Calculated properties

crystal, system, functional, remark, result
reaction Ru(chd)(CO)3* + O* → Ru(cyclo[CH2CHCHCHCHCH])(CO)3* + OH* on Ru(10-11), "chd: 1,3-cyclohexadiene", harmonic transition-state theory on rev-vdW-DF2, "this method missed its lab check on barriers; a lower path, on which other bonds change too, may exist", "log10 of the forward rate constant in s⁻¹ (200 °C, per site at unit coverages) -2.4; log10 of the forward rate constant in s⁻¹ (300 °C, per site at unit coverages) 0.3; log10 of the forward rate constant in s⁻¹ (400 °C, per site at unit coverages) 2.1; log10 of the backward rate constant in s⁻¹ (300 °C, per site at unit coverages) 0.7"
"AlI* + * → Al* + I* on Mo(321), with * a surface site", -, harmonic transition-state theory on optB88-vdW//rev-vdW-DF2, the same calculation in rev-vdW-DF2 missed its lab check on barriers, "log10 of the forward rate constant in s⁻¹ (200 °C) 11.6; log10 of the forward rate constant in s⁻¹ (300 °C) 11.7; log10 of the forward rate constant in s⁻¹ (400 °C) 11.8; log10 of the backward rate constant in s⁻¹ (300 °C, per site at unit coverages) 8.7; log10 of the reaction probability per collision from the gas (300 °C) 0.0"